First-principles data

* K2PbO3 (potassium metaplumbate) [Cmc21], Sc substitutional on Pb, 1 out of 6: vdW-DF-cx (remark: doubtful) calculated widest gap near the Fermi level 1.482 eV
* Ti3Cu2O8 [C2/m], Sb substitutional on Ti (site 1 of 2), 1 out of 6: B3LYP (remark: not the ground state) calculated widest gap near the Fermi level 2.075 eV, calculated gap between filled and empty levels 0.000 eV, net spin moment of the cell 3 μB, largest spin moment on one atom 0.654 μB
* K2NiF4-type C2S [I4/mmm], vanadium substitutional on Si, 1 out of 9: r²SCANh calculated widest gap near the Fermi level 2.255 eV, calculated gap between filled and empty levels 2.255 eV, net spin moment of the cell 1 μB, largest spin moment on one atom 0.831 μB
* orthorhombic beryllium silicon nitride, Se substitutional on Be, 1 out of 8: DFT-HSE06 calculated widest gap near the Fermi level 2.814 eV, calculated gap between filled and empty levels 2.814 eV